crystal & case & method & remark & result \\
\hline
O monovacancy near the interface of HfO$_{2}$-capped, In-terminated InP(001) & 3.3 Å into the amorphous HfO2 from interface 1, the upper cation-terminated (001) face of InP against HfO2, at a site bonded to 4 Hf & r2SCAN meta-GGA & one site in one model; one charge is only metastable; not converged with the cell's size; a lower structure may be missing; the same calculation in HSE06 missed its lab check & transition level above valence band of InP (+2/+1) 4.30 eV; transition level above valence band of InP (+2/0) 3.01 eV \\
P vacancy near the Al$_{2}$O$_{3}$/In-terminated InP(001) interface & 2.0 Å deep in InP, measured from interface 1 (upper cation-terminated (001) face of InP against Al$_{2}$O$_{3}$), 4 In neighbours & HSE06 hybrid DFT & one site in one model; includes a wider rearrangement of the stack; not converged with the cell's size; a charge may be bound only by the small cell; this method missed its lab check & transition level above valence band of InP (0/-1) 1.26 eV; transition level below conduction band of InP (0/-1) 0.06 eV; transition level above valence band of amorphous Al2O3 (0/-1) 2.99 eV; transition level below conduction band of amorphous Al2O3 (0/-1) 2.44 eV \\